a NdZnI(0001) slab (P-3m1) was studied in r²SCAN+rVV10, where its surface energy equals 0.12 J/m2. a Ba2PtGa(001) slab (Amm2) was studied in r²SCAN+rVV10, where its surface energy equals 0.44 J/m2.